{"formula": "manganic fluoride", "sg": "C2/c", "case": "element: Mn", "xc": "r2SCAN+U+V (U and V by linear response)", "r2SCAN+U+V max. site moment [Bohr magnetons]": 3.33}
{"formula": "CrMnAs", "sg": "R3̄m", "case": "element: Mn", "xc": "r2SCAN+U+V (U and V by linear response)", "r2SCAN+U+V max. site moment [Bohr magnetons]": 4.44}